Relaxed structures from a DFT study of As on N's site at the threading screw (c-type) dislocation in AlN (P63mc)

They can include metastable forms and reference structures, such as a clean host or a free molecule. Learned potentials proposed many of the starting structures, and made any amorphous part.

The defect in the dipole's cell (Al336AsN335, charge +2), relaxed in r2SCAN:
672
Lattice="17.0646 -18.8737 2.4891 20.2065 18.8737 -2.4891 0 0 9.9566" pbc="T T T"
N 14.271 11.682 -1.538
N 26.653 11.687 -1.427
N 17.389 11.672 -1.282
N 20.475 11.69 -1.183
N 23.565 11.698 -1.234
N 15.855 14.336 -1.219
Al 14.234 9.881 -0.975
N 18.933 14.395 -1.044
N 22.026 14.403 -1.025
Al 26.674 9.889 -0.893
Al 15.798 7.218 -0.809
Al 25.104 7.208 -0.785
Al 15.815 12.527 -0.75
N 20.47 17.102 -0.753
Al 17.361 9.873 -0.735
Al 23.565 9.894 -0.7
Al 25.132 12.583 -0.675
Al 17.336 4.502 -0.566
Al 23.541 4.509 -0.579
Al 18.898 7.186 -0.649
Al 22.001 7.195 -0.643
Al 20.462 9.883 -0.644
Al 18.922 12.57 -0.579
Al 22.026 12.583 -0.557
Al 20.437 4.498 -0.496
Al 17.376 15.242 -0.421
Al 20.482 15.27 -0.346
N 34.36 1.793 -0.22
N 4.916 4.519 -0.096
Al 1.814 0.887 0.114
Al 4.908 0.891 0.103
N 7.981 4.635 0.108
Al 14.103 -0.924 0.184
Al 26.468 -0.847 0.172
Al 35.976 0.876 0.176
N 31.183 1.803 0.195
N 9.335 2.093 0.183
N 32.84 4.496 0.208
Al 7.947 0.937 0.257
Al 32.852 0.84 0.353
N 9.599 7.235 0.422
Al 15.761 -3.585 0.478
Al 25.056 -3.586 0.53
N 28.007 -1.974 0.472
Al 6.459 3.608 0.492
N 11.157 4.523 0.597
N 29.727 4.518 0.627
N 11.159 9.936 0.588
Al 11.061 1.511 0.678
N 29.786 -4.512 0.814
Al 12.665 -3.531 0.814
Al 29.771 -1.302 0.819
Al 7.981 6.367 0.823
N 12.706 7.225 0.782
N 28.187 7.201 0.839
Al 26.602 -6.316 0.947
N 28.061 1.966 0.936
Al 31.343 3.624 0.93
Al 9.448 3.788 0.892
N 14.257 9.918 0.924
Al 28.107 -3.766 1.036
N 12.87 1.971 1.033
N 26.637 9.883 1.008
N 7.99 -4.481 1.053
N 14.275 4.563 1.099
N 26.579 4.56 1.054
N 15.812 7.217 1.091
N 25.068 7.213 1.113
N 15.831 12.583 1.142
Al 11.136 -6.287 1.168
N 9.578 -1.726 1.223
Al 29.696 1.33 1.249
Al 11.115 6.318 1.185
Al 29.781 6.312 1.242
N 17.368 9.892 1.162
N 23.542 9.905 1.201
N 25.101 12.601 1.227
Al 9.577 -8.989 1.301
N 31.425 -1.91 1.32
N 17.335 4.476 1.333
N 23.508 4.504 1.32
N 18.896 7.182 1.25
N 21.983 7.195 1.257
N 20.453 9.896 1.255
N 18.922 12.6 1.319
N 22.009 12.605 1.343
Al 29.745 -6.312 1.37
N 4.917 -4.471 1.353
N 20.426 4.477 1.405
Al 12.671 9.011 1.355
Al 28.226 8.993 1.442
Al 8.027 -6.295 1.543
Al 9.576 -3.609 1.506
N 6.442 -1.768 1.534
N 25.023 1.838 1.463
Al 28.167 3.732 1.464
Al 14.233 11.697 1.541
N 17.385 15.298 1.472
N 15.757 1.75 1.566
N 18.862 1.77 1.641
N 21.96 1.781 1.625
Al 12.698 3.689 1.562
Al 14.231 6.348 1.588
Al 26.644 6.347 1.595
N 20.471 15.303 1.551
N 3.365 -1.766 1.688
N 34.424 -1.781 1.723
Al 15.79 9.005 1.65
Al 25.105 9.001 1.699
Al 26.663 11.658 1.657
Al 31.342 -3.686 1.771
Al 17.329 6.295 1.813
Al 23.539 6.314 1.822
Al 18.902 8.98 1.812
Al 22.005 8.994 1.828
Al 17.368 11.667 1.796
Al 23.569 11.688 1.846
Al 15.828 14.337 1.845
Al 6.485 -3.603 1.92
N 20.389 -0.923 1.942
N 23.446 -0.916 1.934
Al 15.761 3.606 1.908
Al 25.068 3.66 1.876
Al 20.438 6.293 1.894
Al 20.468 11.68 1.895
N 17.284 -0.932 1.969
N 26.329 -0.785 2.002
N 1.799 0.926 2.016
N 4.905 0.938 2.009
Al 21.974 3.61 2.043
Al 18.928 14.366 2.037
Al 3.38 -3.598 2.093
N 14.081 -0.978 2.105
N 35.949 0.919 2.073
N 7.951 0.952 2.122
Al 26.549 1.029 2.078
Al 18.869 3.6 2.052
Al 22.029 14.377 2.054
N 18.863 -3.616 2.24
Al 7.893 -0.876 2.229
Al 10.672 -0.698 2.212
N 29.224 -0.231 2.208
Al 14.125 0.946 2.178
N 32.805 0.886 2.239
N 18.866 -14.377 2.346
N 21.979 -3.61 2.257
Al 4.91 -0.904 2.35
Al 17.299 0.908 2.315
Al 20.406 0.911 2.328
Al 23.502 0.927 2.276
Al 20.477 17.067 2.32
N 15.74 -14.39 2.443
N 20.428 -6.296 2.433
N 15.747 -3.623 2.374
N 25.094 -3.579 2.425
Al 32.825 -0.996 2.39
Al 1.822 -0.908 2.405
Al 35.987 -0.92 2.432
N 10.981 1.02 2.448
N 6.474 3.633 2.397
N 17.31 -11.697 2.519
N 20.426 -11.674 2.493
N 18.871 -8.994 2.519
N 17.315 -6.308 2.481
N 23.552 -6.281 2.546
Al 27.916 -1.573 2.529
N 23.527 -11.623 2.619
N 15.762 -9.014 2.626
N 21.984 -8.966 2.561
Al 18.841 -1.785 2.638
Al 21.922 -1.778 2.638
N 14.197 -11.694 2.69
N 14.207 -6.347 2.679
N 12.636 -3.684 2.72
Al 15.725 -1.772 2.71
Al 24.939 -1.744 2.724
Al 3.359 1.788 2.693
N 8.026 6.346 2.722
N 25.112 -8.95 2.761
Al 34.406 1.742 2.843
Al 6.44 1.796 2.785
N 31.276 3.554 2.823
N 9.551 3.714 2.751
Al 17.325 -15.297 2.897
Al 20.427 -15.289 2.87
N 12.646 -9 2.875
N 26.673 -6.227 2.851
Al 20.416 -4.48 2.897
N 28.19 -3.433 2.902
Al 18.878 -12.596 3.042
N 11.089 -11.683 2.981
Al 17.318 -4.486 2.951
Al 23.525 -4.466 2.994
Al 4.91 4.495 2.979
Al 14.221 -15.308 3.066
Al 15.775 -12.604 3.141
Al 21.975 -12.574 3.091
Al 17.332 -9.904 3.144
Al 20.428 -9.882 3.113
Al 18.877 -7.188 3.064
Al 21.976 -7.167 3.101
N 11.088 -6.307 3.069
N 29.656 0.937 3.09
Al 9.491 1.867 3.053
N 11.156 6.296 3.085
N 29.741 6.275 3.141
Al 23.521 -9.847 3.237
N 9.54 -8.992 3.2
Al 15.787 -7.214 3.184
Al 14.238 -4.544 3.163
Al 7.976 4.538 3.238
Al 14.23 -9.901 3.319
Al 25.084 -7.151 3.305
N 29.779 -6.206 3.27
Al 26.632 -4.407 3.333
Al 12.72 -1.962 3.31
Al 31.373 1.743 3.278
Al 32.878 4.468 3.279
N 12.71 8.99 3.255
N 28.198 8.979 3.341
Al 12.678 -12.588 3.381
N 7.965 -6.326 3.444
N 9.431 -3.719 3.376
N 28.142 3.632 3.359
N 14.287 11.674 3.438
Al 26.636 -9.853 3.503
Al 12.681 -7.207 3.466
N 12.663 3.532 3.458
N 14.245 6.281 3.483
N 26.626 6.307 3.493
Al 9.564 7.209 3.491
N 15.815 8.978 3.548
Al 11.128 -9.893 3.608
N 25.092 8.99 3.597
N 26.646 11.669 3.557
Al 28.191 -7.149 3.651
Al 11.104 -4.517 3.658
N 31.386 -3.556 3.67
Al 11.072 4.509 3.695
Al 29.77 4.496 3.708
N 17.347 6.269 3.712
N 23.535 6.286 3.723
N 18.917 8.97 3.71
N 22.006 8.986 3.728
Al 11.125 9.899 3.666
N 17.395 11.666 3.691
N 23.564 11.698 3.746
N 15.886 14.353 3.733
Al 9.573 -7.207 3.825
N 6.44 -3.569 3.829
N 10.967 -1.361 3.802
N 15.778 3.564 3.799
N 25.063 3.599 3.779
N 20.446 6.272 3.794
N 20.476 11.688 3.795
Al 29.734 -4.419 3.902
N 21.978 3.576 3.942
Al 12.661 7.196 3.871
Al 28.221 7.197 3.917
N 18.947 14.388 3.937
N 3.354 -3.567 3.992
N 26.561 0.934 3.952
N 18.879 3.572 3.95
Al 14.236 9.872 4.003
N 22.034 14.403 3.954
N 7.911 -0.858 4.075
N 14.114 0.865 4.092
Al 28.101 1.906 4.051
Al 26.63 4.548 4.148
Al 26.669 9.877 4.091
Al 7.979 -4.59 4.169
Al 9.293 -2.051 4.204
N 4.891 -0.869 4.249
N 17.298 0.874 4.208
N 20.417 0.879 4.227
N 23.52 0.885 4.178
Al 12.441 1.763 4.247
Al 14.191 4.488 4.153
Al 15.777 7.185 4.168
Al 25.097 7.21 4.197
Al 17.356 9.863 4.24
Al 15.829 12.532 4.211
N 20.502 17.103 4.22
N 1.808 -0.874 4.302
N 32.837 -0.886 4.299
N 35.977 -0.875 4.323
Al 18.888 7.18 4.328
Al 21.994 7.196 4.337
Al 20.459 9.881 4.334
Al 23.563 9.895 4.28
Al 25.133 12.584 4.304
Al 4.919 -4.498 4.432
Al 17.307 4.49 4.41
Al 23.529 4.516 4.404
Al 18.926 12.564 4.399
Al 22.028 12.582 4.422
N 18.88 -1.815 4.537
N 21.989 -1.807 4.539
Al 20.425 4.496 4.483
Al 17.402 15.249 4.548
N 15.796 -1.83 4.605
N 25.115 -1.787 4.613
N 3.373 1.814 4.594
Al 15.695 1.801 4.587
Al 25.063 1.853 4.572
Al 20.495 15.27 4.628
Al 31.373 -1.921 4.681
Al 6.445 -1.801 4.673
N 6.518 1.819 4.686
Al 18.85 1.806 4.711
Al 21.966 1.812 4.701
N 17.308 -15.27 4.797
N 20.426 -15.257 4.771
N 20.446 -4.498 4.798
Al 3.366 -1.803 4.773
Al 34.436 -1.821 4.764
N 34.365 1.788 4.75
N 18.876 -12.58 4.943
N 17.328 -4.515 4.851
N 23.592 -4.478 4.898
N 9.701 1.869 4.91
N 4.935 4.507 4.882
N 14.185 -15.295 4.962
N 15.754 -12.596 5.041
N 21.99 -12.558 4.992
N 17.326 -9.908 5.044
N 20.44 -9.878 5.014
N 18.885 -7.198 4.965
N 22.007 -7.172 5.003
Al 17.334 -0.885 5.041
Al 20.421 -0.882 5.024
Al 23.516 -0.862 5.042
Al 26.595 -0.762 5.018
N 23.554 -9.851 5.137
N 15.785 -7.244 5.084
N 14.265 -4.626 5.059
N 12.912 -2.083 5.143
As 29.031 -1.336 5.142
Al 1.82 0.888 5.093
Al 4.939 0.888 5.092
N 8.055 4.529 5.128
Al 17.318 -17.096 5.211
N 14.204 -9.909 5.22
N 25.135 -7.16 5.203
N 26.769 -4.432 5.24
Al 14.3 -0.928 5.213
Al 8.132 0.931 5.187
Al 35.974 0.876 5.155
N 31.249 1.843 5.152
N 32.836 4.499 5.178
N 12.639 -12.603 5.278
Al 18.882 -3.583 5.318
Al 21.99 -3.576 5.332
Al 18.875 -14.395 5.424
N 26.673 -9.863 5.401
N 12.651 -7.221 5.368
Al 15.787 -3.601 5.44
Al 32.858 0.871 5.351
N 9.61 7.211 5.389
Al 15.768 -14.41 5.518
N 11.094 -9.908 5.508
N 28.248 -7.173 5.548
Al 20.432 -6.277 5.512
Al 25.112 -3.555 5.52
Al 6.479 3.589 5.486
Al 17.328 -11.706 5.597
Al 20.426 -11.683 5.57
Al 18.88 -8.99 5.596
Al 21.977 -8.966 5.641
Al 17.335 -6.295 5.555
Al 23.54 -6.264 5.628
N 11.091 -4.513 5.556
Al 11.188 -1.497 5.65
N 11.176 4.513 5.588
N 29.723 4.501 5.609
N 11.158 9.897 5.565
Al 23.515 -11.654 5.704
Al 15.79 -9.019 5.707
N 9.543 -7.209 5.725
Al 14.226 -11.705 5.767
Al 25.086 -8.964 5.835
Al 14.267 -6.358 5.773
N 29.865 -4.503 5.813
Al 12.799 -3.779 5.847
Al 9.578 3.539 5.813
Al 8.017 6.305 5.792
N 12.704 7.2 5.768
N 28.188 7.2 5.816
Al 26.653 -6.266 5.912
N 28.047 1.916 5.916
Al 31.346 3.627 5.921
N 14.268 9.876 5.902
Al 12.68 -9.007 5.954
N 9.38 -1.961 6.015
Al 29.693 1.205 5.963
N 14.263 4.488 6.036
N 26.598 4.536 6.043
N 26.649 9.9 5.989
Al 11.125 -11.694 6.063
Al 11.134 -6.308 6.134
N 7.976 -4.552 6.073
Al 28.27 -3.626 6.12
N 15.81 7.185 6.064
N 25.078 7.208 6.094
N 17.378 9.862 6.138
N 15.865 12.514 6.108
N 12.676 1.738 6.195
Al 11.111 6.291 6.174
Al 29.776 6.303 6.218
N 18.903 7.172 6.228
N 21.993 7.186 6.237
N 20.461 9.889 6.234
N 23.55 9.905 6.179
N 25.115 12.61 6.203
Al 9.579 -8.998 6.278
Al 29.769 -6.314 6.346
N 4.917 -4.467 6.331
N 17.339 4.474 6.312
N 23.532 4.477 6.304
Al 12.674 8.985 6.333
N 18.932 12.587 6.299
N 22.019 12.604 6.321
N 20.438 4.47 6.383
Al 28.231 8.996 6.421
Al 8.021 -6.34 6.546
Al 9.553 -3.679 6.534
N 15.806 1.775 6.491
N 25.087 1.755 6.479
Al 12.674 3.619 6.489
Al 28.181 3.676 6.456
Al 14.226 6.297 6.542
Al 14.255 11.645 6.516
N 17.4 15.282 6.454
N 20.488 15.301 6.527
N 31.566 -1.814 6.592
N 6.492 -1.74 6.569
N 18.884 1.768 6.613
N 21.986 1.766 6.603
Al 26.653 6.333 6.574
Al 15.795 8.975 6.624
Al 26.688 11.689 6.635
N 3.387 -1.762 6.673
N 34.521 -1.78 6.662
Al 25.116 9.004 6.676
Al 31.404 -3.692 6.783
Al 17.335 6.289 6.792
Al 23.552 6.3 6.8
Al 18.913 8.967 6.79
Al 22.015 8.988 6.805
Al 17.389 11.629 6.775
Al 23.583 11.691 6.823
Al 15.896 14.233 6.844
Al 6.492 -3.599 6.899
N 26.694 -0.999 6.944
N 17.336 -0.933 6.946
N 20.434 -0.928 6.922
N 23.547 -0.939 6.932
Al 15.769 3.607 6.885
Al 25.099 3.614 6.857
Al 20.447 6.286 6.873
Al 20.48 11.674 6.873
N 1.818 0.928 6.994
N 4.946 0.939 6.987
Al 18.878 3.598 7.027
Al 21.987 3.599 7.021
Al 18.95 14.356 7.013
Al 22.046 14.376 7.032
N 17.304 -17.069 7.113
Al 3.388 -3.595 7.075
N 14.297 -0.94 7.077
Al 26.626 0.877 7.084
N 35.965 0.925 7.059
N 8.156 0.987 7.107
N 18.881 -3.618 7.219
N 21.997 -3.619 7.23
Al 8.126 -0.94 7.175
Al 11.561 0.724 7.178
Al 14.349 0.887 7.187
N 32.847 0.932 7.236
N 18.871 -14.38 7.325
N 15.771 -3.627 7.345
Al 4.951 -0.901 7.332
Al 30.253 -0.77 7.348
Al 17.338 0.908 7.288
Al 20.427 0.908 7.306
Al 23.527 0.907 7.267
Al 20.512 17.061 7.306
N 15.742 -14.391 7.42
N 20.435 -6.302 7.412
N 25.123 -3.631 7.407
N 11.273 -0.995 7.412
Al 1.849 -0.905 7.385
Al 33.068 -0.918 7.403
Al 36.046 -0.916 7.413
N 6.494 3.629 7.381
N 17.312 -11.699 7.498
N 20.432 -11.682 7.472
N 18.874 -8.998 7.497
N 21.989 -8.981 7.54
N 17.322 -6.313 7.457
N 23.554 -6.295 7.526
N 23.546 -11.662 7.601
N 15.764 -9.014 7.607
Al 18.876 -1.787 7.62
Al 21.972 -1.788 7.614
N 14.196 -11.693 7.667
N 25.108 -8.983 7.733
N 14.223 -6.336 7.673
N 12.696 -3.702 7.705
Al 15.803 -1.79 7.732
Al 25.1 -1.774 7.67
Al 3.383 1.789 7.666
Al 6.511 1.778 7.719
N 9.607 3.695 7.718
N 8.037 6.353 7.684
Al 20.437 -15.291 7.847
N 26.668 -6.314 7.803
N 29.787 0.99 7.772
Al 34.433 1.779 7.836
N 31.31 3.622 7.817
Al 17.327 -15.297 7.874
N 12.646 -8.998 7.853
Al 17.332 -4.493 7.926
Al 20.428 -4.484 7.875
Al 14.22 -15.303 8.036
Al 18.881 -12.598 8.021
N 11.085 -11.684 7.962
Al 18.881 -7.192 8.043
N 11.093 -6.285 8.035
Al 23.528 -4.477 7.974
N 28.246 -3.699 7.983
Al 12.756 -1.855 8.006
Al 4.921 4.487 7.961
Al 15.776 -12.603 8.118
Al 21.982 -12.588 8.072
Al 17.333 -9.905 8.124
Al 20.43 -9.889 8.091
Al 21.977 -7.179 8.08
N 11.158 6.316 8.076
N 29.739 6.284 8.117
Al 23.526 -9.878 8.213
N 9.543 -8.979 8.179
Al 15.795 -7.214 8.171
N 29.798 -6.32 8.244
Al 14.269 -4.53 8.191
Al 31.338 1.824 8.229
Al 8.004 4.55 8.168
N 12.709 9.001 8.233
Al 14.23 -9.899 8.299
Al 25.074 -7.193 8.276
Al 26.594 -4.538 8.305
Al 9.518 1.971 8.304
N 28.168 3.592 8.346
Al 32.901 4.498 8.265
N 28.198 8.984 8.319
Al 12.679 -12.586 8.358
Al 12.684 -7.2 8.44
N 8.006 -6.271 8.441
N 9.587 -3.519 8.431
N 12.814 3.73 8.359
N 14.284 6.336 8.444
Al 26.632 -9.882 8.479
Al 28.259 -1.99 8.539
N 26.635 6.296 8.471
Al 9.565 7.211 8.476
N 15.822 8.999 8.526
Al 11.127 -9.89 8.588
Al 28.186 -7.2 8.63
N 31.465 -3.789 8.633
N 25.098 8.992 8.574
Al 11.12 9.896 8.644
Al 11.178 -4.5 8.655
Al 11.142 4.523 8.653
Al 29.778 4.508 8.682
N 17.358 6.279 8.694
N 23.543 6.279 8.698
N 18.92 8.975 8.691
N 22.009 8.985 8.705
Al 9.591 -7.191 8.816
N 6.473 -3.556 8.789
N 11.274 1.374 8.779
N 15.808 3.578 8.795
N 25.082 3.573 8.752
N 20.453 6.273 8.772
Al 12.676 7.212 8.838
Al 29.803 -4.578 8.886
N 18.896 3.572 8.926
N 21.988 3.571 8.919
Al 28.221 7.201 8.895
N 3.376 -3.567 8.973
N 29.969 -1.405 8.966
N 26.63 0.818 8.975
N 14.329 0.867 9.036
Al 28.214 1.841 9.002
Al 8.064 -4.481 9.127
N 8.14 -0.857 9.088
Al 26.645 4.529 9.116
Al 9.821 -1.753 9.235
N 4.953 -0.868 9.225
N 17.351 0.874 9.188
N 20.433 0.876 9.205
N 23.53 0.872 9.16
Al 12.95 2.058 9.177
Al 14.271 4.595 9.152
N 1.838 -0.876 9.283
N 32.994 -0.892 9.263
N 36.022 -0.883 9.312
Al 4.952 -4.488 9.407
Al 31.63 -2.107 9.405
N 18.848 -1.816 9.519
N 21.954 -1.82 9.508
Al 25.091 1.831 9.532
Al 6.56 -1.795 9.587
N 15.715 -1.815 9.633
N 25.053 -1.837 9.562
N 3.355 1.817 9.566
N 6.445 1.836 9.616
Al 15.801 1.807 9.627
N 20.437 -15.256 9.747
Al 3.409 -1.802 9.744
Al 18.881 1.808 9.698
Al 21.979 1.811 9.683
N 17.317 -15.264 9.774
N 17.3 -4.507 9.829
N 20.422 -4.501 9.776
Al 34.509 -1.839 9.788
N 14.2 -15.271 9.936
N 18.876 -12.578 9.921
N 18.872 -7.195 9.944
N 23.543 -4.499 9.875
N 12.535 -1.863 9.863
N 15.758 -12.586 10.019
N 21.992 -12.566 9.972
N 17.319 -9.897 10.023
N 20.433 -9.88 9.992
N 21.989 -7.182 9.98
Al 17.293 -0.883 10.031
Al 20.399 -0.886 9.999
Al 23.481 -0.884 9.995
N 23.544 -9.863 10.112
N 15.76 -7.212 10.068
N 14.184 -4.524 10.081
Al 17.335 -17.089 10.189
N 14.202 -9.896 10.198
N 25.1 -7.199 10.178
N 26.624 -4.569 10.191
N 12.649 -12.582 10.257
N 12.636 -7.208 10.337
Al 18.861 -3.582 10.296
Al 21.962 -3.58 10.312
Al 18.883 -14.393 10.402
N 26.666 -9.868 10.382
Al 15.78 -14.397 10.497
Al 20.428 -11.685 10.549
N 11.092 -9.898 10.486
N 28.221 -7.183 10.534
Al 17.322 -6.286 10.538
Al 20.42 -6.278 10.49
N 11.07 -4.507 10.548
Al 17.329 -11.697 10.575
Al 18.876 -8.987 10.575
Al 21.972 -8.971 10.617
Al 23.521 -6.278 10.601
Al 14.232 -11.69 10.746
Al 23.519 -11.66 10.675
Al 15.781 -8.998 10.685
N 9.546 -7.197 10.712
Al 14.226 -6.301 10.744
Al 25.073 -8.981 10.815
Al 12.678 -8.992 10.93
Al 11.126 -11.686 11.038
N 17.302 -17.067 12.089
